Relaxed structures from a DFT study of these cases:
- a C vacancy with added H near the interface of nitrided SiO2 on the polar faces of 4H-SiC
- a C vacancy near the interface of nitrided SiO2 on the polar faces of 4H-SiC

They can include metastable forms and reference structures, such as a clean host or a free molecule. Learned potentials proposed many of the starting structures, and made any amorphous part.

A periodic cell (C82H4N13O62Si122, charge +2, net moment 1 μB), relaxed in r2SCAN:
283
Lattice="11.0972 0 0 -0.4268 11.089 0 -0.4669 -0.38 26.8402" pbc="T T T"
C 7.968 0.697 0.537
C 2.007 2.054 0.709
C 6.325 6.509 0.747
C 3.267 7.283 0.686
C 0.19 7.943 0.677
C 10.112 2.935 0.788
N 4.985 1.371 0.919
C 1.198 5.052 0.858
N 8.353 8.781 0.882
N 5.385 9.562 0.862
N 2.429 10.244 0.94
N 10.523 10.965 0.892
N 7.075 3.601 0.968
N 4.173 4.277 0.971
N 9.23 5.819 1.004
Si 7.083 10.005 1.234
Si 1.556 0.32 1.34
Si 9.709 1.131 1.29
Si 6.662 1.895 1.333
Si 3.736 2.582 1.346
Si 5.009 7.847 1.261
Si 1.974 8.545 1.316
Si 10.026 9.283 1.275
Si 4.119 10.753 1.343
Si 0.745 3.325 1.41
Si 8.758 4.13 1.414
Si 5.823 4.772 1.421
Si 2.926 5.509 1.412
Si -0.177 6.242 1.449
Si 8.029 7.071 1.39
C 1.555 0.372 3.243
C 9.661 1.127 3.205
C 6.687 1.85 3.235
C 4.973 7.766 3.191
C 1.972 8.49 3.224
C 10.102 9.23 3.201
C 7.105 10.022 3.178
C 4.12 10.728 3.244
C 3.692 2.585 3.254
C 0.726 3.327 3.287
C 8.811 4.082 3.29
C 5.835 4.822 3.296
C 2.863 5.556 3.29
C -0.139 6.277 3.308
C 7.958 7.05 3.272
Si 6.678 8.291 3.844
Si 3.691 8.998 3.84
Si 0.697 9.731 3.846
Si 8.812 10.479 3.824
Si 6.255 0.135 3.858
Si 3.264 0.866 3.869
Si 0.276 1.599 3.861
Si 8.383 2.349 3.868
Si 5.406 3.084 3.883
Si 2.433 3.822 3.898
Si 10.527 4.551 3.906
Si 7.537 5.321 3.905
Si 4.564 6.057 3.891
Si 1.57 6.776 3.885
Si 9.668 7.526 3.883
C 8.806 10.471 5.743
C 6.252 0.135 5.781
C 3.262 0.87 5.783
C 0.271 1.603 5.768
C 8.385 2.347 5.768
C 5.41 3.088 5.783
C 2.428 3.827 5.794
C 10.531 4.555 5.798
C 7.537 5.314 5.796
C 4.561 6.059 5.791
C 1.565 6.777 5.791
C 9.664 7.517 5.775
C 6.672 8.275 5.767
C 3.689 8.999 5.769
C 0.698 9.727 5.76
Si 1.546 0.367 6.347
Si 9.653 1.107 6.36
Si 6.686 1.861 6.4
Si 3.711 2.6 6.396
Si 0.72 3.326 6.396
Si 8.813 4.075 6.391
Si 5.834 4.818 6.407
Si 2.859 5.555 6.4
Si -0.153 6.289 6.391
Si 7.955 7.037 6.399
Si 4.976 7.778 6.405
Si 1.98 8.5 6.363
Si 10.08 9.235 6.37
Si 7.102 9.989 6.394
Si 4.118 10.729 6.368
C 9.649 1.105 8.241
C 1.529 0.361 8.283
C 6.688 1.863 8.302
C 3.72 2.602 8.289
C 0.73 3.319 8.296
C 8.816 4.078 8.275
C 5.833 4.818 8.31
C 2.86 5.559 8.293
C -0.151 6.292 8.28
C 7.956 7.031 8.304
C 4.969 7.78 8.316
C 1.972 8.49 8.312
C 10.075 9.226 8.264
C 7.088 9.991 8.306
C 4.11 10.738 8.332
Si 2.386 10.224 8.708
Si 7.959 0.628 8.925
Si 4.992 1.391 8.941
Si 2.036 2.073 8.888
Si 10.081 2.826 8.857
Si 7.122 3.594 8.932
Si 4.134 4.33 8.94
Si 1.149 5.082 8.885
Si 9.248 5.794 8.922
Si 6.252 6.542 8.94
Si 3.274 7.269 8.94
Si 0.245 8.004 8.92
Si 8.368 8.754 8.924
Si 10.462 10.949 8.852
Si 5.387 9.494 8.957
C 10.098 2.821 10.715
C 10.353 10.895 10.723
C 7.978 0.636 10.834
C 5.042 1.43 10.845
C 2.111 2.033 10.76
C 7.152 3.616 10.836
C 1.164 5.08 10.753
C 9.264 5.8 10.832
C 6.249 6.558 10.844
C 0.24 8.01 10.841
C 8.348 8.756 10.829
C 4.153 4.361 10.862
C 3.256 7.298 10.857
C 5.329 9.523 10.873
H 0.761 -0.082 10.965
Si 0.745 3.291 11.162
Si 9.694 1.147 11.442
Si 8.879 4.064 11.445
Si 7.965 7.033 11.447
Si 6.743 1.903 11.468
Si 3.758 2.651 11.496
Si 5.875 4.837 11.494
Si 2.83 5.531 11.509
Si -0.134 6.235 11.5
Si 4.97 7.766 11.519
Si 1.901 8.349 11.548
Si 10.037 9.229 11.479
Si 7.095 10.014 11.478
Si 4.211 10.867 11.602
Si 2.253 0.424 11.713
C 0.775 3.317 12.883
C 9.77 1.159 13.332
C 6.729 1.89 13.339
C 8.011 7.056 13.308
C 3.732 2.615 13.415
C 8.931 4.049 13.363
C 5.927 4.838 13.404
C 2.842 5.505 13.438
C -0.109 6.247 13.448
C 4.981 7.724 13.429
C 1.99 8.501 13.374
C 10.134 9.309 13.378
C 7.135 10.009 13.363
C 4.203 10.728 13.462
C 1.687 0.404 13.567
Si 0.399 1.829 13.896
Si 2.241 3.734 13.919
Si -0.348 4.37 13.916
Si 7.687 5.33 13.943
Si 6.328 0.175 14.022
Si 8.457 2.36 13.95
Si 5.475 3.141 14.036
Si 9.689 7.578 13.976
Si 6.719 8.26 13.994
Si 3.719 8.984 13.965
Si 8.835 10.55 13.961
Si 3.413 0.91 14.14
Si 4.573 5.961 14.078
Si 1.579 6.709 14.12
Si 0.732 9.734 14.097
C 0.764 3.284 15.207
H 6.716 8.252 15.473
O 8.474 2.196 15.584
O 7.973 5.449 15.551
O 3.479 8.944 15.57
O 8.611 10.741 15.592
N 6.379 0.438 15.749
O 3.714 1.005 15.742
O 4.559 5.681 15.708
N 9.512 7.778 15.677
N 5.446 3.128 15.786
N 0.74 9.422 15.827
N 1.65 6.795 15.877
Si 8.009 0.769 16.246
H 0.743 3.253 16.295
Si 2.137 8.437 16.335
Si 5.153 1.503 16.378
Si 9.007 6.316 16.451
O 10.385 5.442 16.687
Si -0.625 8.782 16.723
Si 5.04 4.518 16.769
Si 0.625 6.251 17.206
O 6.149 5.204 17.726
O 0.046 7.687 17.726
O 8.002 0.893 17.816
O 3.934 3.94 17.839
O 8.261 6.774 17.771
O 2.609 8.418 17.846
O 9.763 9.697 17.844
O 5.008 1.572 17.984
O 1.174 5.654 18.621
Si 6.905 6.372 18.551
O 5.999 7.707 18.682
O 0.327 0.639 18.819
Si 4.035 2.62 18.801
O 2.568 1.976 18.978
Si 10.042 10.477 19.238
Si 7.664 0.405 19.322
O 6.068 10.362 19.329
Si 2.502 8.852 19.393
O 2.115 10.418 19.39
Si 1.759 0.736 19.586
O 9.046 -0.225 19.831
Si 5.577 8.856 19.75
O 7.457 5.821 19.952
O 3.988 8.776 20.003
O 10.162 6.227 20.128
Si 0.703 6.371 20.052
O 1.464 7.826 20.108
O 7.438 1.756 20.168
O 4.645 2.883 20.257
O -0.34 9.795 20.557
Si 8.825 5.538 20.777
O 8.948 3.913 20.898
O 6.277 8.452 21.14
O 1.431 0.86 21.18
Si 7.945 2.726 21.38
O 1.211 5.634 21.402
Si 5.146 2.641 21.775
Si 0.227 10.662 21.835
O 6.574 3.39 21.953
O 5.429 1.083 22.144
O 8.58 6.176 22.229
O 7.581 10.454 22.174
O 8.69 1.847 22.522
Si 6.608 9.217 22.509
O 10.535 0.019 22.773
O 3.999 3.13 22.785
O 1.278 9.891 22.797
Si 8.987 0.33 23.011
Si 1.301 5.777 23.006
O 5.284 9.804 23.22
O 2.353 6.923 23.444
Si 5.269 0.235 23.514
Si 7.723 6.633 23.499
O 7.333 8.188 23.478
O 1.831 4.373 23.575
O 6.387 5.727 23.659
O -0.099 6.128 23.727
O 3.713 0.232 23.872
Si 3.188 3.667 24.061
Si 2.038 10.354 24.159
O 8.641 0.014 24.582
O 4.586 7.326 24.73
O 6.138 0.852 24.76
O 4.198 4.688 24.808
Si 5.296 5.868 24.829
O 8.627 6.537 24.817
Si 2.987 7.527 24.792
O 2.57 9.061 24.947
O 1.497 0.127 25.122
O 2.647 2.534 25.088
Si 10.118 6.05 25.08
O -0.067 2.156 25.199
O 8.248 2.372 25.347
Si 7.593 0.863 25.494
O 9.972 4.469 25.459
Si 1.412 1.65 25.665
Si 9.719 2.91 25.802
O 2.501 6.697 26.116
O -0.295 7.139 26.114
O 6.142 5.857 26.206
H 0.776 4.677 26.607

A periodic cell (C82H4N13O62Si122, charge -4, net moment 1 μB), relaxed in r2SCAN:
283
Lattice="11.0972 0 0 -0.4268 11.089 0 -0.4669 -0.38 26.8402" pbc="T T T"
C 7.972 0.709 0.528
C 1.999 2.07 0.711
C 3.268 7.302 0.699
C 0.189 7.961 0.688
C 10.104 2.959 0.79
C 1.199 5.07 0.85
C 6.321 6.531 0.761
N 5.383 9.568 0.844
N 4.977 1.4 0.893
N 8.351 8.802 0.88
N 2.434 10.261 0.927
N 10.526 10.979 0.881
N 7.068 3.618 0.954
N 4.171 4.302 0.959
N 9.232 5.842 0.986
Si 9.706 1.15 1.298
Si 5.007 7.865 1.288
Si 1.977 8.564 1.337
Si 10.024 9.301 1.299
Si 7.069 10.034 1.264
Si 1.554 0.328 1.366
Si 6.66 1.894 1.353
Si 3.737 2.603 1.358
Si 0.738 3.35 1.423
Si 8.751 4.148 1.433
Si 5.824 4.792 1.437
Si 2.925 5.532 1.431
Si 8.03 7.094 1.409
Si 4.139 10.775 1.367
Si -0.177 6.26 1.469
C 1.558 0.392 3.236
C 9.659 1.144 3.195
C 6.69 1.874 3.23
C 3.695 2.605 3.243
C 4.976 7.789 3.198
C 1.977 8.507 3.222
C 10.106 9.249 3.199
C 7.112 10.04 3.179
C 4.126 10.747 3.24
C 0.727 3.351 3.277
C 8.81 4.104 3.287
C 5.834 4.846 3.292
C 2.862 5.577 3.288
C -0.141 6.305 3.308
C 7.958 7.067 3.273
Si 8.819 10.494 3.844
Si 6.262 0.157 3.86
Si 3.271 0.88 3.883
Si 0.277 1.618 3.867
Si 8.383 2.371 3.876
Si 5.414 3.106 3.893
Si 2.437 3.841 3.911
Si 10.524 4.58 3.911
Si 7.536 5.34 3.92
Si 4.564 6.076 3.909
Si 1.571 6.798 3.904
Si 9.667 7.553 3.905
Si 6.687 8.313 3.867
Si 3.691 9.025 3.866
Si 0.704 9.75 3.866
C 0.273 1.628 5.737
C 8.822 10.493 5.743
C 6.268 0.153 5.76
C 3.277 0.885 5.762
C 8.393 2.369 5.762
C 5.422 3.109 5.769
C 2.433 3.844 5.784
C 10.528 4.588 5.78
C 7.539 5.339 5.796
C 4.563 6.077 5.794
C 1.572 6.797 5.786
C 9.672 7.547 5.783
C 6.679 8.296 5.771
C 3.697 9.016 5.766
C 0.711 9.745 5.751
Si 1.555 0.395 6.373
Si 9.67 1.131 6.379
Si 6.692 1.873 6.412
Si 3.721 2.607 6.403
Si 0.711 3.35 6.395
Si 8.818 4.098 6.404
Si 5.834 4.834 6.429
Si 2.857 5.57 6.428
Si -0.142 6.315 6.415
Si 7.964 7.063 6.424
Si 4.976 7.799 6.433
Si 1.99 8.522 6.423
Si 10.105 9.268 6.407
Si 7.114 10.015 6.411
Si 4.133 10.747 6.409
C 1.542 0.408 8.206
C 9.659 1.128 8.241
C 0.703 3.359 8.247
C 6.693 1.878 8.295
C 3.74 2.606 8.252
C 8.811 4.104 8.27
C 5.83 4.833 8.313
C 2.861 5.565 8.302
C -0.146 6.321 8.286
C 7.966 7.058 8.311
C 4.974 7.793 8.323
C 1.988 8.515 8.298
C 10.105 9.267 8.286
C 7.113 10.007 8.304
C 4.139 10.745 8.281
Si -0.145 -0.081 8.895
Si 7.969 0.648 8.936
Si 2.022 2.121 8.878
Si 10.087 2.849 8.86
Si 7.119 3.604 8.94
Si 1.145 5.09 8.91
Si 9.257 5.816 8.935
Si 2.393 10.278 8.916
Si 4.983 1.373 8.952
Si 4.121 4.312 8.97
Si 6.255 6.558 8.956
Si 3.261 7.292 8.981
Si 0.288 8.037 8.965
Si 8.407 8.787 8.95
Si 5.397 9.519 8.97
C 2.084 2.232 10.632
C 10.082 2.847 10.707
C 10.799 -0.107 10.758
C 7.951 0.655 10.833
C 5.029 1.401 10.848
C 7.146 3.615 10.834
C 1.136 5.119 10.77
C 9.258 5.805 10.833
C 6.272 6.555 10.848
C 8.424 8.776 10.847
C 4.163 4.313 10.878
C 3.277 7.231 10.881
C 0.259 7.997 10.87
C 5.449 9.489 10.871
H 0.665 0.276 11.149
Si 2.093 10.622 11.133
Si 0.765 3.298 11.15
Si 9.667 1.165 11.427
Si 8.871 4.071 11.43
Si 7.987 7.054 11.441
Si 6.693 1.897 11.452
Si 3.652 2.556 11.459
Si 5.858 4.827 11.475
Si 2.84 5.513 11.488
Si -0.131 6.281 11.488
Si 4.97 7.763 11.497
Si 10.139 9.287 11.487
Si 7.137 10.007 11.466
Si 1.972 8.454 11.575
Si 4.216 10.764 11.567
C 0.741 3.291 12.885
C 9.738 1.171 13.327
C 6.699 1.884 13.339
C 8.007 7.054 13.317
C 3.68 2.578 13.415
C 8.906 4.054 13.355
C 5.904 4.825 13.395
C 2.829 5.485 13.436
C -0.131 6.243 13.448
C 4.976 7.719 13.426
C 10.143 9.308 13.419
C 7.141 10.012 13.369
C 1.964 8.437 13.492
C 4.178 10.709 13.498
Si 8.435 2.359 13.921
Si 2.209 3.718 13.9
Si -0.357 4.369 13.891
Si 7.659 5.32 13.917
Si 8.851 10.558 13.946
Si 6.288 0.156 14.001
C 1.563 0.425 14.032
Si 0.405 1.797 13.956
Si 5.414 3.115 13.983
Si 4.551 5.96 14.04
Si 9.696 7.577 13.964
Si 6.707 8.264 13.972
Si 3.688 8.968 13.981
Si 3.298 0.866 14.148
Si 1.563 6.691 14.109
Si 0.742 9.775 14.173
C 0.721 3.38 15.207
H 6.721 8.252 15.458
O 8.465 2.217 15.579
O 7.916 5.429 15.554
O 3.518 8.839 15.626
O 8.639 10.744 15.605
O 4.567 5.694 15.704
N 9.52 7.719 15.702
N 6.412 0.429 15.758
O 3.765 1.001 15.766
N 5.453 3.13 15.769
N 1.619 6.671 15.92
N 0.755 9.296 15.937
Si 8.032 0.776 16.2
Si 5.185 1.497 16.338
H 0.71 3.391 16.299
Si 2.147 8.314 16.317
Si 8.969 6.275 16.435
Si 5.016 4.499 16.713
O 10.299 5.37 16.788
Si -0.601 8.676 16.759
Si 0.585 6.155 17.207
O 8.05 0.893 17.796
O 3.904 3.924 17.815
O 6.088 5.165 17.763
O 8.207 6.749 17.766
O -0.001 7.569 17.815
O 2.622 8.253 17.863
O 9.746 9.593 17.892
O 5.067 1.583 17.979
Si 6.857 6.35 18.523
Si 4.031 2.591 18.731
O 1.137 5.564 18.659
O 5.947 7.686 18.687
O 0.279 0.611 18.821
O 2.573 1.907 18.913
Si 10.008 10.432 19.227
Si 7.657 0.394 19.261
O 2.052 10.344 19.316
O 6.054 10.352 19.299
Si 2.479 8.784 19.35
Si 1.746 0.683 19.511
Si 5.543 8.857 19.723
O 9.016 -0.246 19.834
O 7.403 5.836 19.959
Si 0.663 6.349 20.026
O 3.958 8.799 20.014
O 7.403 1.727 20.145
O 10.116 6.225 20.147
O 1.452 7.791 20.138
O 4.571 2.853 20.235
O -0.374 9.785 20.579
Si 8.775 5.531 20.756
O 8.897 3.899 20.86
O 1.464 0.832 21.123
O 6.251 8.472 21.122
Si 7.896 2.711 21.339
O 1.148 5.621 21.406
Si 5.094 2.63 21.738
Si 0.222 10.68 21.813
O 6.524 3.385 21.902
O 5.406 1.083 22.136
O 8.545 6.127 22.233
O 7.605 10.431 22.18
O 8.636 1.849 22.498
Si 6.604 9.216 22.494
O 10.537 0.094 22.74
O 3.963 3.129 22.764
O 1.259 9.919 22.799
Si 8.979 0.347 23.008
Si 1.252 5.787 23.003
O 5.292 9.818 23.213
O 2.294 6.942 23.436
O 7.31 8.16 23.447
Si 5.276 0.247 23.52
Si 7.703 6.606 23.503
O 1.809 4.388 23.565
O 6.371 5.7 23.663
O -0.141 6.132 23.73
O 3.717 0.238 23.868
Si 3.159 3.669 24.052
Si 2.029 10.377 24.161
O 8.643 0.023 24.57
O 4.557 7.32 24.618
O 6.162 0.864 24.739
O 4.179 4.687 24.779
Si 5.269 5.876 24.828
O 8.608 6.542 24.814
Si 2.965 7.532 24.78
O 2.569 9.073 24.914
O 1.485 0.149 25.105
O 2.622 2.531 25.056
Si 10.099 6.056 25.11
O -0.075 2.166 25.19
O 8.258 2.375 25.321
O 9.956 4.468 25.431
Si 7.609 0.867 25.527
Si 1.395 1.662 25.697
Si 9.715 2.915 25.829
O 2.521 6.714 26.105
O -0.305 7.159 26.103
O 6.097 5.912 26.194
H 0.785 4.702 26.601

A periodic cell (C82H4N13O62Si122, charge +3), relaxed in r2SCAN:
283
Lattice="11.0972 0 0 -0.4268 11.089 0 -0.4669 -0.38 26.8402" pbc="T T T"
C 7.985 0.696 0.541
C 2.025 2.053 0.709
C 6.345 6.506 0.745
C 3.285 7.281 0.682
C 0.207 7.942 0.676
C 10.129 2.933 0.791
N 5.006 1.372 0.922
C 1.216 5.052 0.861
N 8.374 8.781 0.884
N 5.407 9.562 0.862
N 2.45 10.245 0.942
N 10.542 10.965 0.896
N 7.095 3.601 0.974
N 4.194 4.278 0.972
N 9.25 5.817 1.01
Si 5.03 7.845 1.25
Si 7.105 10.005 1.23
Si 1.575 0.321 1.335
Si 9.726 1.131 1.288
Si 6.683 1.896 1.333
Si 3.755 2.583 1.339
Si 1.993 8.544 1.309
Si 10.045 9.283 1.273
Si 4.141 10.753 1.336
Si 0.763 3.325 1.408
Si 8.778 4.128 1.415
Si 5.843 4.771 1.42
Si 2.946 5.509 1.408
Si -0.158 6.243 1.449
Si 8.05 7.07 1.387
C 1.577 0.372 3.244
C 9.683 1.127 3.21
C 6.71 1.852 3.24
C 4.997 7.764 3.186
C 1.993 8.49 3.223
C 10.124 9.232 3.204
C 7.131 10.021 3.18
C 4.144 10.727 3.242
C 3.714 2.587 3.253
C 0.746 3.328 3.29
C 8.832 4.081 3.297
C 5.857 4.821 3.3
C 2.884 5.556 3.291
C -0.12 6.28 3.314
C 7.981 7.051 3.276
Si 6.282 0.135 3.849
Si 6.701 8.29 3.838
Si 3.715 8.996 3.825
Si 0.718 9.731 3.839
Si 8.838 10.48 3.825
Si 3.288 0.867 3.857
Si 0.296 1.601 3.857
Si 8.408 2.347 3.873
Si 5.428 3.084 3.881
Si 2.454 3.822 3.893
Si 10.546 4.554 3.906
Si 7.558 5.322 3.905
Si 4.586 6.056 3.884
Si 1.591 6.776 3.879
Si 9.69 7.531 3.887
C 6.288 0.135 5.774
C 3.292 0.87 5.775
C 0.294 1.607 5.773
C 8.414 2.344 5.784
C 5.433 3.087 5.787
C 2.448 3.827 5.795
C 10.55 4.562 5.802
C 7.559 5.317 5.801
C 4.581 6.056 5.789
C 1.586 6.776 5.794
C 9.689 7.53 5.791
C 6.696 8.275 5.766
C 3.716 8.995 5.759
C 0.725 9.73 5.762
C 8.838 10.473 5.753
Si 1.574 0.375 6.322
Si 2.007 8.497 6.34
Si 4.157 10.727 6.331
Si 9.685 1.102 6.378
Si 6.711 1.859 6.398
Si 3.731 2.601 6.389
Si 0.737 3.334 6.392
Si 8.833 4.078 6.392
Si 5.856 4.818 6.404
Si 2.882 5.553 6.395
Si -0.133 6.295 6.392
Si 7.979 7.041 6.401
Si 5.001 7.772 6.393
Si 10.112 9.25 6.388
Si 7.133 9.987 6.387
C 1.579 0.37 8.274
C 9.695 1.096 8.278
C 6.709 1.856 8.307
C 3.733 2.6 8.293
C 0.738 3.328 8.296
C 8.83 4.082 8.281
C 5.85 4.816 8.31
C 2.878 5.558 8.295
C -0.13 6.303 8.289
C 7.983 7.039 8.312
C 4.994 7.77 8.309
C 2.005 8.495 8.324
C 10.12 9.255 8.311
C 7.127 9.988 8.302
C 4.16 10.728 8.302
Si 2.444 10.232 8.57
Si -0.124 -0.116 8.919
Si 7.988 0.622 8.925
Si 5.005 1.381 8.924
Si 2.041 2.088 8.876
Si 10.09 2.833 8.861
Si 7.134 3.59 8.929
Si 4.151 4.327 8.938
Si 1.164 5.088 8.881
Si 9.265 5.798 8.924
Si 6.278 6.536 8.938
Si 3.303 7.262 8.934
Si 0.277 8.012 8.929
Si 8.408 8.762 8.934
Si 5.432 9.475 8.931
C 10.082 2.83 10.722
C -0.081 -0.113 10.848
C 7.989 0.623 10.836
C 4.987 1.363 10.832
C 2.059 2.052 10.758
C 7.136 3.593 10.834
C 1.166 5.1 10.758
C 9.267 5.798 10.839
C 6.272 6.542 10.845
C 8.415 8.775 10.839
C 5.396 9.475 10.844
C 4.151 4.322 10.861
C 3.286 7.27 10.858
C 0.276 8.023 10.854
H 2.68 10.352 11.056
Si 0.71 3.345 11.166
Si 9.685 1.158 11.46
Si 6.715 1.879 11.46
Si 3.717 2.605 11.491
Si 8.857 4.06 11.454
Si 5.871 4.819 11.497
Si 2.843 5.494 11.516
Si -0.142 6.233 11.515
Si 7.985 7.042 11.454
Si 5 7.738 11.521
Si 10.103 9.273 11.51
Si 7.13 9.995 11.476
Si 4.262 10.765 11.525
Si 1.912 8.19 11.61
Si 1.399 0.603 11.656
C 0.729 3.313 12.894
C 6.678 1.878 13.322
C 7.994 7.051 13.314
C 9.718 1.163 13.354
C 3.687 2.606 13.387
C 8.896 4.042 13.373
C 5.903 4.825 13.406
C 2.821 5.491 13.445
C 4.966 7.712 13.429
C 1.966 8.485 13.387
C 10.104 9.305 13.401
C 7.101 10 13.356
C 4.125 10.705 13.366
C 1.591 0.405 13.525
C -0.13 6.244 13.459
Si 2.211 3.723 13.918
Si -0.389 4.377 13.93
Si 6.267 0.163 13.986
Si 3.344 0.897 14.042
Si 0.323 1.853 13.956
Si 8.394 2.356 13.959
Si 5.427 3.128 14.028
Si 7.658 5.326 13.953
Si 9.661 7.575 13.993
Si 6.7 8.253 14.002
Si 3.696 8.967 13.955
Si 8.79 10.545 13.979
Si 4.556 5.948 14.089
Si 1.558 6.686 14.147
Si 0.692 9.722 14.11
C 0.736 3.302 15.225
H 6.699 8.251 15.48
O 3.639 0.961 15.649
O 8.387 2.18 15.587
O 7.956 5.449 15.555
O 3.466 8.949 15.559
O 8.545 10.733 15.6
N 6.295 0.406 15.711
O 4.541 5.669 15.713
N 9.492 7.779 15.687
N 5.374 3.101 15.772
N 0.73 9.417 15.828
N 1.64 6.791 15.888
Si 7.92 0.747 16.244
Si 5.056 1.466 16.338
H 0.72 3.267 16.313
Si 2.131 8.437 16.344
Si 8.982 6.317 16.467
O 10.366 5.446 16.687
Si -0.639 8.78 16.734
Si 5.013 4.496 16.777
Si 0.609 6.247 17.221
O 6.135 5.181 17.719
O 0.035 7.686 17.729
O 7.899 0.864 17.808
O 3.91 3.924 17.846
O 8.224 6.778 17.776
O 9.752 9.702 17.84
O 4.902 1.519 17.939
O 2.604 8.421 17.85
O 1.163 5.645 18.624
Si 6.875 6.353 18.564
O 5.955 7.676 18.706
O 0.286 0.644 18.835
Si 3.991 2.592 18.797
O 2.512 1.985 18.984
Si 10.012 10.473 19.248
Si 7.613 0.38 19.329
O 6.02 10.337 19.349
Si 2.472 8.852 19.402
O 2.079 10.417 19.379
Si 1.722 0.734 19.596
O 9.002 -0.25 19.809
Si 5.538 8.831 19.776
O 7.443 5.797 19.953
O 3.949 8.764 20.027
O 10.148 6.203 20.12
Si 0.687 6.359 20.061
O 1.427 7.823 20.101
O 7.413 1.738 20.166
O 4.638 2.824 20.239
O -0.37 9.795 20.567
Si 8.813 5.514 20.778
O 8.935 3.89 20.892
O 1.416 0.849 21.192
O 6.242 8.431 21.162
Si 7.926 2.71 21.376
O 1.207 5.627 21.405
Si 5.134 2.619 21.767
Si 0.211 10.653 21.847
O 6.554 3.382 21.938
O 5.43 1.068 22.158
O 8.582 6.156 22.23
O 7.58 10.431 22.167
O 8.665 1.831 22.52
Si 6.604 9.201 22.523
O 10.524 0.016 22.787
O 3.981 3.12 22.764
O 1.266 9.879 22.804
Si 8.972 0.316 23.01
Si 1.305 5.77 23.01
O 5.296 9.798 23.255
O 2.369 6.908 23.442
Si 5.268 0.228 23.532
Si 7.729 6.618 23.501
O 7.341 8.172 23.482
O 1.827 4.364 23.582
O 6.395 5.711 23.66
O -0.091 6.132 23.73
O 3.709 0.218 23.877
Si 3.188 3.656 24.052
Si 2.035 10.34 24.162
O 8.624 0.002 24.58
O 4.596 7.312 24.743
O 6.129 0.859 24.779
O 4.205 4.672 24.8
Si 5.303 5.852 24.829
O 8.633 6.523 24.821
Si 2.997 7.515 24.79
O 2.571 9.046 24.949
O 1.501 0.113 25.134
O 2.658 2.523 25.084
Si 10.127 6.046 25.081
O -0.057 2.147 25.202
O 8.26 2.367 25.351
Si 7.594 0.863 25.495
O 9.99 4.465 25.466
Si 1.422 1.641 25.662
Si 9.732 2.906 25.8
O 2.509 6.686 26.117
O -0.286 7.136 26.118
O 6.152 5.835 26.207
H 0.792 4.678 26.61
